First-principles data

| crystal | space group | system | theory | result | lab value |
|---|---|---|---|---|---|
| 4H-zinc(II) sulfide | No. 186 | (11-20) surface plane, thickness t = 3.8 Å | PBE | electron affinity 3.24 eV | ZnS (phase not stated): electron affinity = 3.9 eV (300 K) |
| tungsten(IV) sulfide | - | indium atom occupying a tungsten lattice site (In_W) in a sheet, 1 in every 12 substituted | LDA | E_vac − E_F 5.66 eV | - |
| Ir2PtNiSi4 | No. 6 | aluminum atom occupying a silicon lattice site (Al_Si) (site 2 of 4), 1 in every 16 substituted | PBE | lattice parameter a 5.441 Å; unit-cell edge length b 3.475 Å; lattice parameter c 6.043 Å; average of the 8 shortest interatomic distances from the doping site 2.599 Å; change in average atomic volume 0.357 % | - |
| lonsdaleite (carbon) | No. 194 | (10-11) surface plane, H-passivated thin film, t = 4.8 Å | HSE06@PBE | electron affinity 0.67 eV | - |